YMn2Si2 (I4/mmm), (100) surface, 7.7 Å thick film by HSE12 -> computed band gap 0.00 eV
NbOBr2 (C2), sheet, N = 2 layers by HISS -> computed band gap 2.33 eV
SrRhAuGa2 (P4/nmm) by MS-B86bl -> computed band gap 0.00 eV
Ag2HgSiSe3Te (Cm), (010) surface, 16.7 Å thick film by HSE -> computed band gap 1.47 eV
ZrNi2Si2 (Fmmm) by LAK -> computed band gap 0.00 eV
Hf5TiN5 (C2/m) by r2SCAN+SOC -> computed band gap 0.00 eV
AuAg4, (10-11) film, film thickness ~10 Å, {733}-oriented with respect to the parent cubic axes, Li in place of the outermost Ag by HSE -> computed band gap 0.00 eV
Zr4NiCu (P4/mcc) by GGA-PBEsol -> computed band gap 0.00 eV
GaAlPAs (P3m1), (11-20) surface, 3.9 Å thick film by TASK -> computed band gap 2.92 eV
Ni6SnTe2 (I4mm), (100) surface, 3.7 Å thick film by HSE12s -> computed band gap 0.00 eV
SrAu2Ag2 (I4/mmm), (100) surface, 6.2 Å thick film by HSE -> computed band gap 0.00 eV
LiInS2 (Pna21), (100) surface, 6.9 Å film by optB88-vdW -> computed band gap 1.81 eV [experimental value: bulk LiInS2 (Pna21): band gap 3.57 eV (298 K)]
Ti2RuNi2Al5 (P4/mmm), (101) surface, 8.6 Å thick film by HSE -> computed band gap 0.00 eV
Ca3HfTi2Ir3Ga3 (Imm2) by DD-PBE0 -> computed band gap 0.96 eV
WPt3 (Pmmn), (100) surface, 6.8 Å film by r²SCAN -> computed band gap 0.00 eV
CaMg2AsP (Cmmm) by WC -> computed band gap 0.30 eV
Zr2Co2Al (P4/mbm), (100) surface, 6.9 Å thick film by SOGGA -> computed band gap 0.00 eV
La2Mg5Si3 (P4mm) by GGA-PBEsol -> computed band gap 0.00 eV
Na2PtI6 (R-3), sheet, 1 layer by HLE17 -> computed band gap 1.46 eV
RhAg8 (I4/mmm) by HSE12s -> computed band gap 0.00 eV
Cd2SnSiP4 (I-4), (100) surface, 11.5 Å thick film by HSE -> computed band gap 1.49 eV
CuAgAu2Ga4O8 (C2/m) by PBE0+SOC -> computed band gap 2.24 eV
Ti2Al (Pnma), (100) surface, 10.2 Å thick film by HSE -> computed band gap 0.00 eV
TiCo2Al5 (P2/m) by HSE -> computed band gap 0.00 eV